Calculated properties

formula & space group & system & method & volume [Å³/atom] \\
\hline
CuZnPb2O6 & R3 & - & DFT-PBE & 12.7 \\
BaCeNCl3 & Ima2 & (001) biaxial strain, ε = +1.2% & DFT-PBE & 26.7 \\